| compound | symmetry | functional | result |
|---|---|---|---|
| Cu₃Au₄Ga intermetallic | Pmma | r2SCAN | first-neighbor distance r(Cu–Au) 2.67 angstrom; first-neighbor distance r(Au–Ga) 2.71 angstrom |
| barium manganese rhodium oxide Ba₂MnRhO₆ | Fm3̄m | r2SCAN+U | first-neighbor distance r(Mn–O) 1.99 angstrom; first-neighbor distance r(Rh–O) 2.00 angstrom; first-neighbor distance r(Ba–O) 2.82 angstrom |
| thallium silver tantalum sulfide TlAg₂TaS₄ | Ama2 | r2SCAN+rVV10 | first-neighbor distance r(Ta–S) 2.28 angstrom; first-neighbor distance r(Ag–S) 2.50 angstrom; first-neighbor distance r(Tl–S) 3.17 angstrom |
| bismuth gold fluoride BiAuF₈ | P2₁/m | r2SCAN+rVV10 | first-neighbor distance r(Au–F) 1.88 angstrom; first-neighbor distance r(Bi–F) 2.21 angstrom |
| hexagonal erbium manganite | P6₃cm | r2SCAN+U | first-neighbor distance r(Mn–O) 1.87 angstrom; first-neighbor distance r(Er–O) 2.25 angstrom |
| potassium iron phosphide KFeP | P4/nmm | r2SCAN+rVV10 | first-neighbor distance r(Fe–P) 2.31 angstrom; first-neighbor distance r(K–P) 3.25 angstrom |
| rhodium boride Rh₂B | Pnma | r2SCAN | first-neighbor distance r(Rh–B) 2.08 angstrom |
| Sr₄Mg₃In intermetallic | P4/mmm | r2SCAN | first-neighbor distance r(Sr–In) 3.52 angstrom; first-neighbor distance r(Sr–Mg) 3.62 angstrom |
| Nb2V5W2 | P-1 | r2SCAN | shortest V–V distance 2.51 angstrom; first-neighbor distance r(V–W) 2.60 angstrom; first-neighbor distance r(Nb–V) 2.67 angstrom |
| Na₂ZnSi₂O₆ | C2/c | r2SCAN | first-neighbor distance r(Si–O) 1.61 angstrom; first-neighbor distance r(Zn–O) 1.94 angstrom; first-neighbor distance r(Na–O) 2.27 angstrom |
| lanthanum iridium germanide La₅IrGe₂ | Pnma | r2SCAN | first-neighbor distance r(La–Ir) 2.77 angstrom; first-neighbor distance r(La–Ge) 3.17 angstrom |
| CrS2IO8 | C2/m | r2SCAN+U | first-neighbor distance r(S–O) 1.47 angstrom; first-neighbor distance r(Cr–O) 1.96 angstrom; first-neighbor distance r(I–O) 2.20 angstrom |
| yttrium telluride Y₇Te | Cmcm | r2SCAN | first-neighbor distance r(Y–Te) 3.16 angstrom; shortest Y–Y distance 3.42 angstrom |
| Zr₃RuIr₂ intermetallic | Cmmm | r2SCAN | first-neighbor distance r(Zr–Ir) 2.84 angstrom; first-neighbor distance r(Zr–Ru) 2.84 angstrom |
| strontium yttrium indium telluride Sr₂YInTe₅ | Cmc2₁ | r2SCAN+rVV10 | first-neighbor distance r(In–Te) 2.71 angstrom; first-neighbor distance r(Y–Te) 3.00 angstrom; first-neighbor distance r(Sr–Te) 3.35 angstrom |
| Hf₂MnRh intermetallic | P4/mmm | r2SCAN | first-neighbor distance r(Hf–Mn) 2.72 angstrom; first-neighbor distance r(Hf–Rh) 2.81 angstrom |
| Ca₇Mg intermetallic | Fm3̄m | r2SCAN | shortest Ca–Ca distance 3.85 angstrom; first-neighbor distance r(Ca–Mg) 3.85 angstrom |
| Au₂PdAl intermetallic | Fmmm | r2SCAN | first-neighbor distance r(Pd–Al) 2.50 angstrom; first-neighbor distance r(Au–Al) 2.61 angstrom |
| BaAg₃Al₂ intermetallic | Cmcm | r2SCAN | first-neighbor distance r(Ag–Al) 2.64 angstrom; first-neighbor distance r(Ba–Ag) 3.42 angstrom |
| Zr₄PdAg intermetallic | Cmmm | r2SCAN | first-neighbor distance r(Zr–Ag) 2.96 angstrom; first-neighbor distance r(Zr–Pd) 2.96 angstrom |
| rubidium protactinium fluoride Rb₃PaF₈ | I4/mmm | r2SCAN | first-neighbor distance r(Pa–F) 2.22 angstrom; first-neighbor distance r(Rb–F) 2.83 angstrom |
| BaAu₂Ga₃ intermetallic | P6/mmm | r2SCAN | first-neighbor distance r(Au–Ga) 2.76 angstrom; first-neighbor distance r(Ba–Au) 3.36 angstrom |
| potassium sodium cerium bromide KNaCeBr₆ | P4₂nm | r2SCAN+rVV10 | first-neighbor distance r(Ce–Br) 2.78 angstrom; first-neighbor distance r(Na–Br) 2.94 angstrom; first-neighbor distance r(K–Br) 3.13 angstrom |
| Ni₅GeB | P4/mmm | r2SCAN | first-neighbor distance r(Ni–B) 2.10 angstrom; first-neighbor distance r(Ni–Ge) 2.45 angstrom |